Simulation summary

[r2SCAN] rubidium peroxide in Immm, No. 71: root-mean-square displacement of Rb along one axis at 298 K = 0.136 Å, root-mean-square displacement of O along one axis at 298 K = 0.141 Å
[r²SCAN+rVV10] platinum sesquisulfide in R-3m, No. 166, at 600 K: median MFP of heat-carrying phonons = 73 nm, median group velocity of heat-carrying phonons = 2.6 km/s, median phonon scattering time for heat-carrying modes = 21 ps